- InAl3P4 (P-43m), antimony substitutional on aluminum (Sb_Al), atomically ordered alloy: r²SCAN with HSE06 band edges (remark: a charge may not be stable; the host's gap may be too narrow) acceptor ionization energy (-1/0) 2.37 eV, transition level ε(-1/0) measured down from the CBM 0.04 eV
- amorphous As2Se3, one NO molecule, at one cell's bottleneck, centred 1.83 Å from the nearest atom of the undisturbed glass, closest contact N to Se 2.56 Å: r²SCAN+rVV10 (remark: not checked against measurements; a learned potential made the glass; the search can miss sites where the gas takes an electron or reacts; a lower path may be missing) permeation activation energy E_P (maximum along the most favorable pathway through the glass, measured from the free gas) 0.57 eV, E_a for diffusion (highest transition state on the easiest route through the glass vs. the most stable site) 0.88 eV, ZPE correction to the permeation barrier 0.03 eV
- a-InGaZnO (In:Ga:Zn = 3:1:2), Ga atom (bonded to 4 O; 3.85 Å from the defect) at an O vacancy (charge +2; the missing O was bonded to 3 In; nearest metals In at 2.5 Å, In at 2.6 Å, In at 3.0 Å, Zn at 3.2 Å and Zn at 3.4 Å): HSE06 on r²SCAN geometries (remark: such values missed their lab check; a learned potential made the glass) C_Q(⁷¹Ga) -9.7 MHz
- bulk solid phase of FeF3 (R-3c), etch reaction FeF3(s) + 2 Hacac(g) → FeF(acac)2(g) + 2 HF(g): RPBE//r²SCAN+rVV10 (remark: only r2SCAN+rVV10 has a lab check's verdict) net reaction energy per atom removed 0.67 eV
- amorphous oxide of In and Zn in the atomic ratio 1:2, O atom (bonded to 1 In and 2 Zn; 3.56 Å from the defect) at an O vacancy holding one H (charge +1; as H on metal; the missing O was bonded to 1 In and 3 Zn; nearest metals Zn at 1.7 Å, Zn at 2.0 Å, Zn at 2.3 Å, In at 2.8 Å and In at 3.1 Å): LAK on r²SCAN geometries (remark: such values missed their lab check; a learned potential made the glass; includes a lasting rearrangement of the glass) ¹⁷O quadrupolar coupling constant C_Q 2.58 MHz
- ScAl (Pm-3m), free-standing 1.32 nm diameter [100] nanowire, modeled as a periodic Al12Sc12 cell of 24 atoms: RPBE on rescaled r²SCAN geometries (remark: not checked against measurements) energy ΔE above the bulk crystalline phase (T = 0 K) 0.486 eV atom⁻¹, surface excess energy based on nominal area at 0 K 1.31 J/m^2
- a-InGaZnO (In:Ga:Zn = 5:1:6), O atom (bonded to 4 Zn; 2.63 Å from the defect) at interstitial H (charge -1; as H on metal; nearest metals Zn at 1.7 Å, Zn at 1.9 Å, In at 2.3 Å, Zn at 2.5 Å and Zn at 3.1 Å): r2SCAN (remark: not checked against measurements; a learned potential made the glass; usually not the lowest form at this charge; includes a lasting rearrangement of the glass; without the cell's charged background, about 0.2 eV higher per unit of positive charge; with the core hole its sign may differ) initial-state oxygen 1s core-electron binding energy minus its mean value in the film without defects -0.29 eV, O 1s binding energy shift without final-state effects, relative to the same atom in the absence of the defect -0.16 eV
- β-Si3N4(0001) with 6.0 NH2/nm² and 6.0 NH/nm², band of the rock of NH2 bonded to Si (mixed with the antisymmetric Si-N stretch of NH bonded to two Si; 2 modes per cell) at the reacting site before the step N-H* + SiH3(NiPr2) → N-SiH3* + HNiPr2, cell area 1.5 nm²: PBEsol (remark: not checked against measurements; less sure, as it couples to atoms that were held; rough, from few k-points) IR intensity per cell summed over both in-plane directions 410 km/mol
- reaction HfCp2N* + H* → HfCpN* + CpH* on Hf/N-terminated HfN(100): harmonic transition-state theory on rev-vdW-DF2 (remark: this method missed its lab check on barriers; an adsorbate's ring lies on the surface, and has nearly left its metal; the saddle is only one stage's, and another may be higher; the barrier may be far too high, as the path may not begin at the reactant's lowest pose; DFT didn't follow the whole path) log10 of the forward rate coefficient in s⁻¹ per surface site at 200 °C, for unit coverages of the reactants -10.8, log10 of the forward rate coefficient in s⁻¹ per surface site at 300 °C, for unit coverages of the reactants -6.6, log10 of the forward rate coefficient in s⁻¹ per surface site at 400 °C, for unit coverages of the reactants -3.6
- a free-standing (001) film of 6 cation layers cut from tetragonal (P42/nmc) HfO2, indexed on a 3.6 × 3.6 × 5.2 Å cell, with 1 HCl taken up on each face per 25 Å² cell: r²SCAN+rVV10 (remark: not checked against measurements; the film left that phase as it relaxed, and what it became depends on the search; sensitive to the arrangement of H; the k-mesh can miss a band edge) IP (average of both sides) 7.76 eV, average electron affinity (EA) of the top and bottom surfaces 3.61 eV
- Mo (Im-3m), Cl-O pair (Cl on Mo's site and interstitial O), 108-site supercell, 2.36 Å apart, sharing no host neighbours, O beside 5 Mo: r2SCAN minimum O-Mo distance 1.99 Å
- α-cristobalite SiO2(101) surface with 4.9 single silanol groups per nm², band of the Si-O stretch of O bonded to Ge and Si (mixed with the bend of OH bonded to Ge; Ge-O stretch of O bonded to Ge and Si; 2 modes per cell) at the reacting site before the step Ge-O-H* + Hf(NMe2)4 → Ge-O-Hf(NMe2)3* + HNMe2 (earlier: GeCl4 binds at O-H and loses Cl as HCl, then H2O replaces the grafted group's Cl with OH, releasing HCl (three times)), cell area 1.6 nm²: r²SCAN+rVV10 (remark: such values missed their lab check in r2SCAN+rVV10) ω_harm (intensity-weighted mean) 1123 cm⁻¹, harmonic frequency with H replaced by D 987 cm⁻¹